| Crystal | Case | Functional | Remark | Result |
|---|---|---|---|---|
| a P vacancy near the interface of Al2O3 on In-terminated InP(001) | 2.0 Å into the InP from interface 1, the upper cation-terminated (001) face of InP against Al2O3, at a site bonded to 4 In | hybrid DFT (HSE06) | one site in one model; one charge is only metastable; includes a wider rearrangement of the stack; this method missed its lab check | energy of the +3/+1 transition level relative to the valence-band edge of InP -0.01 eV; depth of the (+3/+1) level below the InP conduction band minimum 1.33 eV; ε(+3/+1) − E_VBM, a-Al2O3 1.72 eV; separation between the amorphous Al2O3 conduction-band edge and the +3/+1 trap level, E_C − E_t 3.72 eV; energy of the +2/+1 transition level relative to the valence-band edge of InP -0.60 eV; depth of the (+2/+1) level below the InP conduction band minimum 1.92 eV |
| near-interface V_P at the HfO2/InP(001) interface, In-terminated | 2.0 Å into the InP from interface 2, the lower cation-terminated (001) face of InP against HfO2, at a site bonded to 4 In | TASK | one site in one model; a metastable level in HSE06; the same calculation in HSE06 missed its lab check | energy of the +3/+2 transition level relative to the valence-band edge of InP 0.40 eV |